Q: What does r²SCAN with HSE06 band edges give for the silicon(001)–Sc₃Si₅ interface, with Sb segregation (remark: this method failed its lab check)?
A: The electron Schottky barrier is 0.06 eV and the hole Schottky barrier is 1.06 eV.

Task: estimate the r²SCAN with hybrid band edges result for an amorphous Zr₀.₂Ti₀.₈O₂/gallium nitride gate stack (remark: a learned potential made the glass).
Answer: hole tunneling barrier 0.863 eV

Task: estimate the r²SCAN+rVV10 result for 1L-PbFI/1L-tungsten disulfide.
Answer: adhesion energy 13.04 meV/Å^2, d_interlayer 3.599 Å and interfacial dipole step ΔV -0.096 eV

Q: What does HSE06 + spin-orbit coupling give for the MgTe0.125S0.875–ZnTe0.1875Se0.8125 heterointerface, strained to ZnTe0.1875Se0.8125 (110)?
A: The barrier height for electrons going from the first layer to the second layer is -0.504 eV, the barrier height for holes going from the first layer to the second layer is -0.933 eV, the calculated energy gap of the first layer is 3.450 eV and the calculated energy gap of the second layer is 2.013 eV.